Formula; Space group; System; Theory; Remark; Result
bridgmanite (MgSiO3); -; Pb_Mg center, substitution level 1/8; AM05; doubtful: it includes the strain energy of another functional's geometry; substitution energy 6.40 eV
Ag8As; I4/mmm, no. 139; (100) slab, film thickness 4.3 Å; DFT (r2SCAN); -; "average nearest-neighbor distance 2.794 Å; distance between the top and bottom atomic planes of the slab 2.799 Å; shortest interatomic distance 2.746 Å"
Ta5Ni8; R-3m, no. 166; (10-11) slab, film thickness 12.2 Å; r2SCAN+rVV10; -; surface energy γ 3.03 J/m2
Pb2Bi2S3Po2; P-3m1, no. 164; P_Po center, substitution level 1/8; vdW-DF-cx; doubtful: it includes the strain energy of another functional's geometry; substitution energy 1.21 eV
FeCo5Al6; Cmmm, no. 65; (010) slab, film thickness 18.0 Å; DFT (LDA); -; DOS within ~0.2 eV of EF 0.610 states/eV per atom
SrLaO4; Cm, no. 8; (010) slab, film thickness 8.1 Å; r2SCAN+D3(BJ)-ATM; -; DOS within ~0.2 eV of EF 1.140 states/eV per atom
wolframite-type ScTaO4; P2/c; Mo substituting for Ta, 1 in 4; DD-r2SCANH; doubtful; theoretical largest energy gap near the Fermi level 2.703 eV
Mg2La3Ag; C2/m; Hf substituting for La (next to 4 Ag, 6 La and 4 Mg), 1 in 12; DFT-PBEsol; -; DOS within ~0.4 eV of EF 1.046 states/eV per atom
Ca2Pt4ZnSn3; P-4m2, no. 115; neutral V_Sn center (4-fold site), 30-site supercell, all Δμ = 0 relative to the elemental phases; optB88-vdW; doubtful: it includes the strain energy of another functional's geometry; ΔEf 0.32 eV
NaLi4NBr2; R-3m, no. 166; neutral V_Na center, cell size N_atoms = 32; DFT (LDA); doubtful; "total spin moment per cell 0.000 μ_B; largest on-site spin moment 0.000 μ_B"
Li2CaAg2As2; R-3m, no. 166; (10-11) slab, film thickness 11.2 Å; DFT-PBEsol; -; surface energy γ 0.98 J/m2
CePt3B; Pm-3m; -; DFT-PBEsol; -; "spin polarization around the Fermi energy 41.82 %; largest on-site spin moment 0.517 μ_B"
ScCoP; Pnma, no. 62; (010) slab, film thickness 7.4 Å; r2SCAN+rVV10; -; electron affinity (EA) 3.98 eV
ordered BeZnTe0.5Se1.5; Pm, no. 6; -; DFT-PBEsol; -; "average ε∞ 7.149; isotropically averaged refractive index n(λ → ∞) 2.674"
YNi4GaAl2; R-3m; (10-10) surface, 3.5 Å film; r2SCAN+rVV10; -; surface energy γ 2.04 J/m2
BaAg3Sn; I4mm, no. 107; Zn_Ag center (5-fold site), substitution level 1/15; DFT (r2SCAN); -; "unit-cell parameter a 4.993 Å; cell parameter along the c axis 10.40 Å; average distance from the dopant site to its 5 nearest neighbors 2.633 Å; ΔV/V (per-atom volumes) -0.715 %"
RuSn2; I4/mcm; Fe substituting for Ru, 12.5% Fe; hybrid DFT (HSE06); -; "DOS within ~0.4 eV of EF 0.376 states/eV per atom; spin polarization around the Fermi energy -6.52 %; total spin moment per cell 3.611 μ_B; largest on-site spin moment 3.146 μ_B"
SrPd2P4; I4/mmm, no. 139; (100) slab, film thickness 6.9 Å; DFT (r2SCAN); doubtful; workfunction 4.30 eV
SrCuMnSe3; P2_1/m, no. 11; (010) slab, film thickness 5.9 Å; DFT-PBEsol; -; workfunction 3.88 eV
TaTe2H; R3m, no. 160; Br_Te center (site 2 of 2), substitution level 1/32; HSE06+D3(BJ); -; "theoretical largest energy gap near the Fermi level 1.657 eV; theoretical ε(lowest unoccupied) − ε(highest occupied) 0.000 eV"
Pt3Cu; R-3m, no. 166; (11-20) slab, film thickness 8.2 Å; AM05; doubtful: it includes the strain energy of another functional's geometry; surface energy γ 2.52 J/m2
Cs2MgCl4; I4/mmm, no. 139; -; DFT (LDA); -; E_f -2.20 eV atom⁻¹
PbSnPo2; R-3m, no. 166; (11-20) slab, film thickness 9.2 Å; optB88-vdW; -; electron affinity (EA) 3.97 eV
A15 Nb3Ir; -; Bi_Nb center, substitution level 1/24; SevenNet-l3i5 (machine-learned potential); -; substitution energy 1.43 eV